## RuAgBi2O6 (space group #146), neutral F interstitial, simulation box of 30 atoms
N12 results
remark: doubtful: the moment doesn't fit the electron count, so bands are partly filled on this k-mesh
net magnetic moment of the simulation cell (spin only): 3.888 Bohr magnetons
largest on-site spin moment: 1.665 Bohr magnetons

## Ca7CuPt2O12 (space group C2), H substituting for O (site 3 of 6), 1 in 24
WC results
net magnetic moment of the simulation cell (spin only): 1 Bohr magnetons
largest on-site spin moment: 0.475 Bohr magnetons

## CsMgTlF4 (space group #107), neutral vacant F site (2-fold site), simulation box of 35 atoms
DFT-PBEsol results
net magnetic moment of the simulation cell (spin only): 1 Bohr magnetons
largest on-site spin moment: 0.030 Bohr magnetons

## SnS2 (space group #227), Fe at the Sn position, with 25% iron
optB88-vdW+U results
net magnetic moment of the simulation cell (spin only): 4 Bohr magnetons
largest on-site spin moment: 3.682 Bohr magnetons

## ordered Sn0.25Ge0.75O2 (space group #10), N at the O position (site 3 of 4), on 1 of 32 sublattice sites
DFT-r2SCAN results
net magnetic moment of the simulation cell (spin only): 1 Bohr magnetons
largest on-site spin moment: 0.737 Bohr magnetons

## CaCdI4 (space group #12), neutral I on the Ca site, simulation box of 36 atoms
r2SCAN+D3(BJ) results
net magnetic moment of the simulation cell (spin only): 3 Bohr magnetons

## α-Al2O3, Au at the Al position, on 1 of 16 sublattice sites
PBEsol+SOC results
net magnetic moment of the simulation cell (spin only): 1.963 Bohr magnetons
largest on-site spin moment: 0.850 Bohr magnetons
maximum absolute local orbital moment: 0.277 Bohr magnetons

## rhombohedral ScF3 (space group #167), neutral F self-interstitial, simulation box of 32 atoms
DFT-PBEsol results
net magnetic moment of the simulation cell (spin only): 1 Bohr magnetons
largest on-site spin moment: 0.455 Bohr magnetons

## SrCuO2 (space group Cmcm), Mo substituting for Cu, 1 in 8
BEEF-vdW results
remark: doubtful
net magnetic moment of the simulation cell (spin only): 0.004 Bohr magnetons

## cubic SrTiO3 (space group Pm-3m), W substituting for Ti, 1 in 8
DFT-PBEsol results
remark: doubtful: the moment doesn't fit the electron count, so bands are partly filled on this k-mesh
net magnetic moment of the simulation cell (spin only): 0.667 Bohr magnetons
largest on-site spin moment: 0.136 Bohr magnetons

## alpha-BiFeO3, Cr at the Bi position, on 1 of 8 sublattice sites
DFT-PBEsol results
net magnetic moment of the simulation cell (spin only): 3 Bohr magnetons
largest on-site spin moment: 3.517 Bohr magnetons

## ScMnRh2 (space group #225), Au at the Rh position, on 1 of 16 sublattice sites
DFT-HSE06 results
remark: doubtful
net magnetic moment of the simulation cell (spin only): 38.79 Bohr magnetons

## HgTeSe2, Sb at the Se position in a sheet, on 1 of 24 sublattice sites
DFT (LDA) results
remark: doubtful
net magnetic moment of the simulation cell (spin only): 0.006 Bohr magnetons
largest on-site spin moment: 0.001 Bohr magnetons

## GaAl5P4As2 (space group #8), neutral Ga on the As site (next to 2 Al and 2 Ga), simulation box of 36 atoms
DFT-PBEsol results
remark: doubtful
net magnetic moment of the simulation cell (spin only): 0.499 Bohr magnetons
largest on-site spin moment: 0.086 Bohr magnetons

## Hf2Fe2Zn (space group P4/mbm), neutral Hf vacancy, 30-atom cell
N12 results
remark: doubtful
net magnetic moment of the simulation cell (spin only): 13.3 Bohr magnetons

## ScHf2NbO8 (space group #5), N at the O position (4-fold site), on 1 of 16 sublattice sites
DFT-PBEsol results
net magnetic moment of the simulation cell (spin only): 1 Bohr magnetons
largest on-site spin moment: 0.444 Bohr magnetons

## RbBe2F5 (space group #5), neutral H interstitial, simulation box of 32 atoms
DFT-PBEsol results
net magnetic moment of the simulation cell (spin only): 1 Bohr magnetons
largest on-site spin moment: 0.781 Bohr magnetons

## BaCu2SnS4 (space group P3121), Br substituting for S (site 1 of 2), 1 in 12
DFT-r2SCAN results
net magnetic moment of the simulation cell (spin only): 0.966 Bohr magnetons
largest on-site spin moment: 0.134 Bohr magnetons

## MnPdTe (space group #160), Cd at the Mn position, on 1 of 8 sublattice sites
DFT-HSE06 results
net magnetic moment of the simulation cell (spin only): 5.001 Bohr magnetons
largest on-site spin moment: 4.543 Bohr magnetons

## beta-FeSO4, neutral H interstitial, simulation box of 48 atoms
r2SCAN+rVV10 results
net magnetic moment of the simulation cell (spin only): 31 Bohr magnetons
largest on-site spin moment: 3.497 Bohr magnetons

## Zr3Fe (space group #123), Zn at the Fe position, on 1 of 8 sublattice sites
DFT-PBEsol results
remark: doubtful
net magnetic moment of the simulation cell (spin only): 4.339 Bohr magnetons

## RuIr2Co (space group I-4m2), Mn substituting for Ir (site 1 of 2), 1 in 16
DFT-r2SCAN results
remark: doubtful
net magnetic moment of the simulation cell (spin only): 20.6 Bohr magnetons

## AgZn2InTe4 (space group I-42m), Cd substituting for In, 1 in 4
r2SCAN+rVV10 results
remark: doubtful
net magnetic moment of the simulation cell (spin only): 0.230 Bohr magnetons
largest on-site spin moment: 0.023 Bohr magnetons

## InGaZnO4 (space group R3m), Be substituting for Ga, 1 in 4
DFT-r2SCAN results
net magnetic moment of the simulation cell (spin only): 1 Bohr magnetons
largest on-site spin moment: 0.688 Bohr magnetons